Simulation summary

r2SCAN+rVV10 run on MgPbAg2S4 [I-4, No. 82] finished: compression modulus = 57 GPa
r2SCAN run on Ni2Mg3CaH8 [P-1, No. 2] finished: compression modulus = 50 GPa
r2SCAN+U run on CuKO2 [Cmcm, No. 63] finished: compression modulus = 41 GPa
r2SCAN run on Ga2ZnBa2N4 [P21/c, No. 14] finished: compression modulus = 78 GPa
r2SCAN run on RhBiSb [P21/c] finished: compression modulus = 102 GPa
r2SCAN run on Pd25Hf5Te8 [I4/m, No. 87] finished: compression modulus = 36 GPa
r2SCAN+rVV10 run on W9Se6S11 [C2/m] finished: compression modulus = 56 GPa
r2SCAN+D4 run on LiHTeO4 [Pc, No. 7] finished: compression modulus = 49 GPa
r2SCAN run on H8Si9C4O15F6 [P1, No. 1] finished: compression modulus = 11 GPa
r2SCAN+rVV10 run on InLa4RbTe4 [P2/m, No. 10] finished: compression modulus = 40 GPa
r2SCAN run on SbB3O6 [Cc, No. 9] finished: compression modulus = 11 GPa
r2SCAN+rVV10 run on La7BaSbAs5S2 [Pmma, No. 51] finished: compression modulus = 66 GPa